First-principles data

When the (010) facet of BeCd₂MgTe₄ in Cm, #8 (6.6 Å film) is calculated with MS1, the ionization potential is 5.5 eV. When a film, in (100) orientation, of Co₃Ni₂Pt₄ (about 8 Å thick (on the ordered crystal's own axes), with Pd for the outermost Pt) is calculated with PBEsol, the average DOS within approximately ±0.2 eV of the Fermi level is 1.184 states/eV per atom, the spin polarization ratio near the Fermi energy is -63.18 % and the largest atomic spin magnetic moment is 2.039 μB. When AlIn₂Zr in I4/mmm, #139 is calculated with r2SCAN, the mean atomic volume is 21 Å³/atom. We ran PBEsol on MgNiSc in P4/mmm, #123 and found that its mean atomic volume is 17 Å³/atom. When Co3Pd2 in P63/mmc is calculated with AM05, the E_f is 0.1 eV/atom. We ran HSE06 on the (110) facet of MnTa in Pm3̄m, #221 (12.8 Å film) and found that its computed band gap E_g is 0.0 eV. When Ba₂Ir₂O₃S in Pm, #6 is calculated with PBEsol, the mean atomic volume is 19 Å³/atom. We ran PBEsol+DMFT on the (11-20) surface of MnFe2Ni in P3m1 (3.7 Å film) and found that its largest persistent d-electron local moment in the paramagnet is 4.012 μB and its largest instantaneous d-electron local moment is 4.075 μB. When a (110) film of GdPtSi (about 7 Å thick) is calculated with PBEsol, the lattice constant a is 5.785 angstrom, the lattice parameter b is 14.30 angstrom, the average distance from each atom to its closest neighbor is 2.547 angstrom and the out-of-plane distance between the outermost atoms is 5.737 angstrom. We ran MS0 on the (110) surface of Ta2Pd in Fmmm (13.8 Å film) and found that its WF is 4.2 eV. When the (110) facet of BaPt₂Sb₂ in C2/m, #12 (19.1 Å film) is calculated with r2SCAN, the WF is 3.8 eV. When the (101) facet of Pd₄RhY₅ in P4/mmm, #123 (10.1 Å film) is calculated with HSE06, the average DOS within approximately ±0.2 eV of the Fermi level is 0.425 states/eV per atom. When the (010) surface of MgCuInTe3 in Cm (6.6 Å film) is calculated with LDA (remark: doubtful: it includes the strain energy of another functional's geometry), the γ_surf is 0.4 J m⁻². When Pb(In) in antiperovskite InNSc₃ in Pm3̄m, #221 (1 in 7) is calculated with PBEsol, the substitution energy E_sub is 0.2 eV. We ran vdW-DF2 on Ca₂Ir₂La₃ in C2/m, #12 (remark: doubtful: it includes the strain energy of another functional's geometry) and found that its E_f is -0.6 eV/atom. We ran EAM (force field) on ZrPtNi3Pd in R3m and found that its θ_D from the mean sound velocity is 309.9 K. We ran HSE06 on CrS₈Sb₃ in R3̄m, #166 and found that its net magnetic moment μ is 0.2 μB per atom. When a film, in (110) orientation, of Cl₆Cs₂MnTl (about 8 Å thick (on the ordered crystal's own axes), with F for the outermost Cl) is calculated with LDA, the ionization potential is 5.6 eV. We ran PBEsol on the (001) facet of CdNaS₃Sb in C2/c, #15 (16.5 Å film) and found that its EA is 3.2 eV. We ran PET-OMat-S (machine-learned potential) on Ba₃MgSb₆Zn₅ in P31m, #157 and found that its bulk elastic modulus is 39 GPa. When In(Ga)⁰ in ordered In₀.₂Ga₀.₄Al₀.₄N in Imm2, #44 (30-atom cell, from the pure elements) is calculated with r2SCAN+rVV10, the energy of formation is 1.4 eV. When V(Ge)⁰ (5-fold site) in Ge₂Ir₂La in P4/nmm, #129 (30-atom cell, from the pure elements) is calculated with PBEsol, the energy of formation is 3.7 eV. We ran HSE06 on ordered W₀.₃₇₅Mo₀.₆₂₅ in Pmm2, #25 and found that its E_f is 0.0 eV/atom. We ran r2SCAN on CN₂NbZr₂ in I4/mmm, #139 and found that its mean atomic volume is 12 Å³/atom.